Simulation summary

[HSE06] Sr2CoRuO6 (strontium cobalt ruthenium oxide) (#12): calculated band gap E_g = 2.2 eV